Computed values

| Crystal | Method | Remark | Result |
|---|---|---|---|
| interface between Au(111) and antifluorite-type Li2O(110) | r2SCAN+rVV10 with HSE06 band edges | - | electron barrier 4.18 eV |
| Ni2In3 on GaN(10-10) | r2SCAN with HSE06 band edges | this method failed its lab check | electron barrier 1.12 eV; hole barrier 2.03 eV |